Calculated properties

When SrNiF6 in #148 is calculated with LDA+U, the stiffness matrix element C11 is 99.72 GPa, the stiffness matrix element C12 is 65.09 GPa, the stiffness matrix element C13 is 43.14 GPa, the stiffness matrix element C33 is 97.54 GPa and the stiffness matrix element C44 is 21.30 GPa. When MgK2SiSe4 in #121 is calculated with PBEsol (remark: doubtful: the cell is unstable against strain in DFT), the stiffness matrix element C11 is 31.22 GPa, the stiffness matrix element C12 is 28.83 GPa, the stiffness matrix element C13 is 20.45 GPa, the stiffness matrix element C33 is 64.69 GPa and the stiffness matrix element C44 is -17.59 GPa. We ran MACE-MPA-0 (machine-learned potential) on ZnPb4Se5 in #166 and found that its stiffness matrix element C11 is 41.18 GPa, its stiffness matrix element C12 is 61.87 GPa, its stiffness matrix element C13 is 39.62 GPa, its stiffness matrix element C33 is 75.21 GPa and its stiffness matrix element C44 is 18.27 GPa. When NbCoPtAl in #216 is calculated with MACE-MPA-0 (machine-learned potential), the stiffness matrix element C11 is 151.7 GPa, the stiffness matrix element C12 is 225.1 GPa and the stiffness matrix element C44 is -11.93 GPa. When Sc3O4Br in #123 is calculated with r²SCAN (remark: doubtful: the cell is unstable against strain in DFT), the stiffness matrix element C11 is 232.7 GPa, the stiffness matrix element C12 is 92.20 GPa, the stiffness matrix element C13 is 17.79 GPa, the stiffness matrix element C33 is 110.3 GPa and the stiffness matrix element C44 is -18.61 GPa. We ran SevenNet-0 (machine-learned potential) on Ti2CoPtSi2 in #160 (same cell size and shape as Ti2CoNiSi2) (remark: doubtful: it relaxed to a cell whose proportions differ from the given one's by over 8%) and found that its stiffness matrix element C11 is 266.0 GPa, its stiffness matrix element C12 is 179.6 GPa, its stiffness matrix element C13 is 206.1 GPa, its stiffness matrix element C33 is 232.1 GPa and its stiffness matrix element C44 is -220.5 GPa. When NaAuSe in #194 is calculated with r²SCAN, the stiffness matrix element C11 is 93.53 GPa, the stiffness matrix element C12 is 98.71 GPa, the stiffness matrix element C13 is 14.25 GPa, the stiffness matrix element C33 is 33.80 GPa and the stiffness matrix element C44 is 7.49 GPa. We ran SevenNet-l3i5 (machine-learned potential) on Ba2MnAl2O6 in R-3m and found that its stiffness matrix element C11 is 169.4 GPa, its stiffness matrix element C12 is 62.99 GPa, its stiffness matrix element C13 is 24.37 GPa, its stiffness matrix element C33 is 102.2 GPa and its stiffness matrix element C44 is -3.70 GPa.